First-principles data

| Formula | Space group | Case | Theory | Remark | Result |
|---|---|---|---|---|---|
| B2 Hf3 Ir5 | P4/mbm | relaxed using the r2SCAN functional | r2SCAN + SOC + Boltzmann transport with a constant relaxation time | the same calculation in r2SCAN missed its lab check on Hall coefficients for a constant mean free path; a component's sign depends on the scattering that is assumed; so anisotropic that a polycrystal's value can lie far from the mean; numerically unsure, as it hardly conducts in one direction | ordinary R$_H$ at 295 K (H ∥ a, low-field limit, negative if electron-like) 1.70 ×10⁻¹⁰ m³/C; normal Hall coefficient at 295 K in a weak magnetic field parallel to c (negative for n-type conduction) -101 ×10⁻¹⁰ m³/C; ordinary Hall effect (OHE) coefficient averaged over orientations at 295 K (weak field, negative for electrons) -32.4 ×10⁻¹⁰ m³/C |
| LaIr2 | Fd-3m | r2SCAN structure | r2SCAN + Boltzmann transport with a constant mean free path | this method missed its lab check; the bands' parts of the mean Hall coefficient nearly cancel, so unequal scattering could change even its sign | low-field ordinary Hall constant at 295 K (positive if hole-like) -3.09 ×10⁻¹⁰ m³/C |
| Mg2Ir5GaB2 | P4/mbm | r2SCAN structure | PBEsol + Boltzmann transport with a constant relaxation time | the same calculation in r2SCAN missed its lab check on Hall coefficients for a constant mean free path | ordinary R$_H$ at 295 K (H ∥ a, low-field limit, negative if electron-like) 2.65 ×10⁻¹⁰ m³/C; normal Hall coefficient at 295 K in a weak magnetic field parallel to c (negative for n-type conduction) 3.97 ×10⁻¹⁰ m³/C; ordinary Hall effect (OHE) coefficient averaged over orientations at 295 K (weak field, negative for electrons) 3.09 ×10⁻¹⁰ m³/C |
| thiospinel NiCo$_2$S$_4$ | - | relaxed using the r2SCAN functional | PBEsol + Boltzmann transport with a constant relaxation time | the same calculation in r2SCAN missed its lab check on Hall coefficients for a constant mean free path | low-field ordinary Hall constant at 295 K (positive if hole-like) -0.977 ×10⁻¹⁰ m³/C |
| Au1 Lu2 | Pnma | r2SCAN-optimized geometry with lattice parameters b < a < c | HSE06 + Boltzmann transport with a constant relaxation time | the same calculation in r2SCAN missed its lab check on Hall coefficients for a constant mean free path; the mean Hall coefficient's sign depends on the scattering that is assumed | ordinary R$_H$ at 295 K (H ∥ a, low-field limit, negative if electron-like) 12.4 ×10⁻¹⁰ m³/C; ordinary R$_H$ at 295 K (H ∥ b, low-field limit, negative if electron-like) -27.7 ×10⁻¹⁰ m³/C; normal Hall coefficient at 295 K in a weak magnetic field parallel to c (negative for n-type conduction) 7.29 ×10⁻¹⁰ m³/C; ordinary Hall effect (OHE) coefficient averaged over orientations at 295 K (weak field, negative for electrons) -2.65 ×10⁻¹⁰ m³/C |
| Au | Fm$\bar{3}$m | relaxed using the r2SCAN functional | PBEsol + Boltzmann transport with a constant mean free path | the same calculation in r2SCAN missed its lab check | low-field ordinary Hall constant at 295 K (positive if hole-like) -0.657 ×10⁻¹⁰ m³/C |
| B1 Co1 | Pnma | r2SCAN-relaxed structure, b < c < a | r2SCAN + Boltzmann transport with a constant mean free path | this method missed its lab check; it has a gap, or nearly one, in some functional, so may be no metal; the bands' parts of the mean Hall coefficient nearly cancel, so unequal scattering could change even its sign | ordinary R$_H$ at 295 K (H ∥ a, low-field limit, negative if electron-like) -12.6 ×10⁻¹⁰ m³/C; ordinary R$_H$ at 295 K (H ∥ b, low-field limit, negative if electron-like) -29.3 ×10⁻¹⁰ m³/C; normal Hall coefficient at 295 K in a weak magnetic field parallel to c (negative for n-type conduction) 34.0 ×10⁻¹⁰ m³/C; ordinary Hall effect (OHE) coefficient averaged over orientations at 295 K (weak field, negative for electrons) -2.63 ×10⁻¹⁰ m³/C |
| ullmannite-type NiSbSe | - | relaxed using the r2SCAN functional | PBEsol + Boltzmann transport with a constant relaxation time | the same calculation in r2SCAN missed its lab check on Hall coefficients for a constant mean free path; the mean Hall coefficient's sign depends on the scattering that is assumed | low-field ordinary Hall constant at 295 K (positive if hole-like) -4.29 ×10⁻¹⁰ m³/C |